{"compound": "Au3CuIr4Ni2Pt6", "space_group": "P1, triclinic", "system": "at 3 GPa", "method": "BEEF-vdW", "mean atomic volume [Å³/atom]": 15.1}
{"compound": "SnGe3Se3Te", "space_group": "Amm2", "method": "DFT (r2SCAN)", "remark": "doubtful", "direction-averaged hole mass m_h (harmonic mean) [m_0]": 0.110}
{"compound": "Sc4RuCu2Zn", "space_group": "R-3m", "method": "HSEsol", "density of states within about 0.2 eV of the Fermi energy [states/eV per atom]": 0.501}
{"compound": "C3Ta2Zr", "space_group": "Immm, orthorhombic", "method": "DFT (r2SCAN)", "density of states within about 0.2 eV of the Fermi energy [states/eV per atom]": 0.276}
{"compound": "Cu2GeMnS4", "space_group": "I-42m, tetragonal", "system": "-1% biaxial strain parallel to (001)", "method": "PBEsol+DMFT", "largest persistent d-electron local moment in the paramagnet [μB]": 4.749, "largest instantaneous d-shell magnetic moment [μB]": 4.777}
{"compound": "Ba2PbS4Sr", "space_group": "P2/m, monoclinic", "method": "DFT-PBEsol", "remark": "without LO-TO splitting", "highest optical phonon frequency at Γ [cm-1]": 234}
{"compound": "CuInS", "space_group": "R-3m, rhombohedral", "method": "MACE-MPA-0 (machine-learned potential)", "mean atomic volume [Å³/atom]": 25.4}
{"compound": "MgSe4Zn3", "space_group": "P-43m, cubic", "method": "PET-MAD-S 1.6+D3(BJ) (machine-learned potential)", "formation enthalpy [eV atom⁻¹]": -1.00}
{"compound": "O4SiZn2 phase II", "system": "at 2.5 GPa", "method": "r2SCANh", "computed energy gap [eV]": 4.38, "measured": "O4SiZn2 (willemite, R-3) at ambient pressure: band gap 5.4 eV"}
{"compound": "GaNaO2", "space_group": "R-3m, rhombohedral", "method": "DD-r2SCANH", "computed E_g (direct) [eV]": 3.833}
{"compound": "MgBeZn4Se6", "space_group": "P3m1", "method": "DFT (LDA)", "computed energy gap [eV]": 1.39}
{"compound": "AuBaGaPd", "space_group": "R3m, rhombohedral", "system": "lattice parameters set to BaPdCuGa values", "method": "DFT-PBEsol", "computed energy gap [eV]": 0.00}
{"compound": "CN3Ti2V2", "space_group": "Cmmm, orthorhombic", "method": "DFT (r2SCAN)", "mean atomic volume [Å³/atom]": 9.2}
{"compound": "CuNbSb3Ta", "space_group": "I212121, orthorhombic", "method": "DFT (LDA)", "density of states within about 0.4 eV of the Fermi energy [states/eV per atom]": 0.562}
{"compound": "Cu2GeS2Te2Zn", "space_group": "C2, monoclinic", "method": "HSEsol+SOC", "computed E_g (direct) [eV]": 0.947}
{"compound": "Al6As5InP2", "space_group": "Imm2, orthorhombic", "method": "PET-OMAD-S (machine-learned potential)", "formation enthalpy [eV atom⁻¹]": -0.42}